Simulation summary

| compound | space group | method | remark | formation energy [eV atom⁻¹] |
|---|---|---|---|---|
| SrCaSn4O10 | P1 | WC | doubtful: it includes the strain energy of another functional's geometry | -2.0 |
| Ti3Co5Al4 | Pmm2 | r2SCAN meta-GGA | doubtful: it includes the strain energy of another functional's geometry | -0.4 |
| In5Al3P4Sb4 | R3m | r2SCAN meta-GGA | - | -0.3 |
| Ti6C3N | C2 | HSE06 hybrid DFT | - | -1.1 |
| ScPt2Cd | P4/mmm | r²SCAN-L | doubtful: it relaxed to a cell whose proportions differ from the given one's by over 8% | -0.8 |
| MgZnHg4Te6 | Cm | r2SCAN meta-GGA | - | -0.4 |
| Ti2WAl | P4/mmm | optPBE-vdW | - | -0.3 |
| Ir2ZnAl | P4_2/mmc | MACE-MPA-0 (machine-learned potential) | - | -0.6 |
| VMoSe3Te | Cm | rev-vdW-DF2 | - | -0.6 |
| LiInGa4Se8 | P-42m | DFT (PBEsol) | - | -0.6 |
| KHgPS4 | I-4 | BEEF-vdW | - | -0.5 |
| Au2GaSe3 | Cc | PBEsol+D3(BJ) | doubtful: it includes the strain energy of another functional's geometry | -0.1 |
| Hf7Mn2 | C2/m | DFT (PBEsol) | - | -0.1 |
| HfPdFeGa | F-43m | rMS-RPBEl | not the ground state | -0.5 |
| Ca3Hg2As4 | C2/m | DFT (PBEsol) | - | -0.7 |
| Cs2NaAlI6 | P-3m1 | LAK | doubtful: it includes the strain energy of another functional's geometry | -1.4 |